r²SCAN predicts that L11 PtCu (02-21) (R-3m, rhombohedral) has a work function of 5.2 eV.
r²SCAN predicts that half-Heusler LiGaSn (F-43m, cubic) has a V/N of 21 Å³/atom.
HSE predicts that NaCe2Y5Th2N10 (P3m1) has a calculated band-gap energy of 0.0 eV.
HSE predicts that tetragonal Y2Si2O7 (P41212, tetragonal) has a heat of formation of -3.4 eV per atom.
HSE gives orthorhombic Y2TiO5 (Pnma) a calculated smallest direct gap of 5.33 eV.
r²SCAN gives MnP-type IrSi (Pnma) (elements: metals) a minimum site-exchange energy of two unlike atoms of 3.43 eV.
HSE predicts that monoclinic TlScSiS4 (P21, monoclinic) has a calculated smallest direct gap of 3.15 eV and a calculated electronic band gap E_g with SOC included of 3.07 eV.
r²SCAN gives monoclinic LaY7O12 (C2/c, monoclinic) a shear elastic modulus of 62 GPa and a tensile modulus of 163 GPa.
r2SCAN+rVV10 predicts that rhombohedral AcWN3 (R3c, rhombohedral) has a calculated band-gap energy of 1.2 eV.
r²SCAN predicts that cubic Co8N (Fm-3m, cubic) has a ρ_calc of 8.75 g/cc, a formation energy with respect to competing phases of 86 meV/atom, a cohesive energy (E_coh) of 4.65 eV per atom and a D(E_F) of 0.77 per eV per atom.
HSE gives monoclinic ZnAl2SiN4 (Pc, monoclinic) a calculated band-gap energy of 5.1 eV.
GGA-PBEsol predicts that rhombohedral CaScSe2 (R-3m, rhombohedral) has a net magnetization of 0.0 μB per atom.